{"formula": "O solute at the (11-21)[1-100] symmetrical tilt grain boundary in hcp Ru", "case": "substituted for Ru where the boundary is most open, one solute atom per 0.84 nm² of grain boundary", "xc": "r²SCAN", "remark": "this method missed its lab check; the solute relaxes over 1 Å off that site", "impurity segregation energy, bulk Ru interstitial site as zero (negative = exothermic segregation) [eV]": -0.58}